DFT results

We ran DFT (PBEsol) on cubic Cs₃SO₄Br in P4̄3m, #215 and found that its softest optical mode frequency at q = 0 (negative if unstable) is -44.25 cm-1, its average electronic part of the relative permittivity is 2.401, its static refractive index n(0) averaged over directions is 1.550 and its refractive index difference n_e − n_o is 0.000.